Calculated properties

tetragonal GaAuCd₂Te₄ [I4̄2m], temperature: 600, bands: hse06, carriers: holes, doping: 19 | AMSET without the carriers' screening of phonons (r2SCAN's bands fitted to HSE06's, with spin-orbit coupling) | AMSET hole drift mobility at T = 600 K: 39 cm²/(V s) | AMSET-calculated p-type mobility at 600 K along the axis with the second-highest mobility: 36 cm²/(V s) | polar optical phonon (POP) fraction of intrinsic hole scattering at 600 K: 93 % | 1/τ_POP (holes, pure crystal, 600 K): 83.8 per ps | μp from AMSET at 600 K and 10¹⁹ holes/cm³: 33 cm²/(V s) | AMSET electrical conductivity at 600 K for a hole concentration of 10¹⁹ cm⁻³: 53 S/cm
tetragonal Hg₂GeTe₄ [I4̄], temperature: 600, bands: hse06, carriers: holes, doping: 19 | AMSET without the carriers' screening of phonons (r2SCAN's bands fitted to HSE06's, with spin-orbit coupling) | AMSET hole drift mobility at T = 600 K: 53 cm²/(V s) | AMSET-calculated p-type mobility at 600 K along the axis with the second-highest mobility: 54 cm²/(V s) | polar optical phonon (POP) fraction of intrinsic hole scattering at 600 K: 93 % | 1/τ_POP (holes, pure crystal, 600 K): 74.3 per ps | μp from AMSET at 600 K and 10¹⁹ holes/cm³: 44 cm²/(V s) | AMSET electrical conductivity at 600 K for a hole concentration of 10¹⁹ cm⁻³: 71 S/cm